DFT results

Ni incorporated on the Mg sublattice in magnesium monoxide (Fm3̄m) (charge +1, spin 1/2, about D4h symmetry, nucleus: Ni with 6 O at 1.94 to 2.13 Å, part of the defect and with the most spin) was studied in DD-PBE0 on HSE06 geometries (remark: not checked against measurements), where its eQV_zz/h for ⁶¹Ni equals -43.0 MHz.